First-principles data

VCoSi (vanadium cobalt silicide) (#216), temperature: 300 K / r2SCAN meta-GGA / phonon frequency below which 50% of the heat is carried for a grain size of 100 nm 189 cm⁻¹ / phonon frequency below which 90% of the heat is carried for a grain size of 100 nm 295 cm⁻¹
La2BiCuS5 (lanthanum bismuth copper sulfide) (#62), n-type conduction / r²SCAN+SOC (remark: The undoped crystal's own electrons and holes change the coefficient by 10 μV/K or more up to 10¹⁸ per cm³ at 900 K, and the second set's often at heavier doping and lower temperature too. Those values hang on the gap, and on giving electrons and holes the same relaxation time. r2SCAN usually makes a gap too narrow. HSE06 gives these bands a gap of 1.56 eV) / 600 K Seebeck coefficient when doped to 1e+18 carriers per cubic centimeter -663 μV K⁻¹ / 600 K Seebeck coefficient when doped to 1e+19 carriers per cubic centimeter -465 μV K⁻¹ / 600 K Seebeck coefficient when doped to 1e+20 carriers per cubic centimeter -267 μV K⁻¹ / 600 K Seebeck coefficient when doped to 1e+21 carriers per cubic centimeter -84 μV K⁻¹
GdGaGe2O7 (#14), temperature: 600 K / r2SCAN meta-GGA / force from third-order IFCs as % of that from second-order IFCs at classical thermal displacements 20 / four-phonon scattering as a percentage of all scattering of heat-carrying phonons 10 / percentage contribution of tunneling to thermal conductivity 28
NaCu2NbS4 (Ama2), holes / r²SCAN+SOC / 900 K Seebeck coefficient when doped to 1e+18 carriers per cubic centimeter 787 μV K⁻¹ / 900 K Seebeck coefficient when doped to 1e+19 carriers per cubic centimeter 589 μV K⁻¹ / 900 K Seebeck coefficient when doped to 1e+20 carriers per cubic centimeter 391 μV K⁻¹ / 900 K Seebeck coefficient when doped to 1e+21 carriers per cubic centimeter 192 μV K⁻¹
ordered ZnSn0.5Si0.5P2 (#82), temperature: 600 K / r2SCAN meta-GGA / force from third-order IFCs as % of that from second-order IFCs at classical thermal displacements 22 / four-phonon scattering as a percentage of all scattering of heat-carrying phonons 14 / percentage contribution of tunneling to thermal conductivity 1
Na2Cu2Si4O11 (#2), temperature: 300 K / r2SCAN meta-GGA / median v_g (heat carriers, lowest-κ direction) 1.5 km s⁻¹ / median lifetime of phonons carrying heat along the worst-conducting direction 2.8 ps
Mg2SiO4 (P-3m1), at 300 K / r2SCAN meta-GGA / lattice thermal conductivity κ_L 9.2 W/(m K) / phonon thermal conductivity of the isotopically pure crystal 9.5 W/(m K) / lattice thermal conductivity κ_L for 100 nm grains 7.1 W/(m K) / thermal diffusivity of the lattice 3.5 mm²/s / volumetric specific heat at constant volume 2.66 MJ/(m³ K) / C_v-weighted anharmonic phonon linewidth as % of frequency 1.3; vs measured: Mg2SiO4 (forsterite, Pnma): thermal conductivity 5.1 W/(m K) (average value)
magnesium imide (#175) / r2SCAN meta-GGA / energy above the ground-state hull 6 meV/atom / E_coh 3.69 eV/atom / mass per unit volume 1.84 g/cm^3